Calculated properties

Zr₂CAl MAX phase [P6₃/mmc] by DFT-PBEsol → density of states within about 0.2 eV of the Fermi level 0.330 states/eV per atom
Co1 Cr1 Ir1 Pb1 [F4̄3m], (110) surface plane, 6.7 Å film by DFT-PBE (remark: doubtful) → density of states within about 0.2 eV of the Fermi level 1.267 states/eV per atom, spin polarisation near the Fermi level 53.41 %, largest spin moment on one atom 3.247 μB